Simulation summary

crystal & space group & functional & remark & magnetic moment [μB per atom] \\
\hline
Mn2GaPo & P4/nmm & DFT (r2SCAN) & - & 0.00 \\
Ga5BiP4 & Pmm2 & r2SCAN+rVV10 & - & 0.00 \\
Hf2TcPd & Fm-3m & DFT (r2SCAN) & - & 0.00 \\
Y2NbO5 & R-3m & DFT (r2SCAN) & the magnetic order is undecided & 0.12 \\
TaFe4 & I4/mmm & DFT (r2SCAN) & - & 0.00 \\
In2AlAsP2 & Cc & r2SCAN+rVV10 & - & 0.00 \\
CrMn4C3 & Cmcm & DFT (PBEsol) & the magnetic order is undecided & 0.00 \\
FeRuGe & Pnma & DFT (r2SCAN) & - & 1.08 \\